Formula & Symmetry & Case & Functional & Reciprocal of the direction-averaged inverse hole effective mass [m0] & E$_{strain}$ [meV/atom] & Axial stress under uniaxial loading (tensile positive) [GPa] \\
\hline
GeSi2 & P-3m1 & -1.2% uniaxial strain along [1-100] & rSCAN & 0.178 & 1.578 & -1.994 \\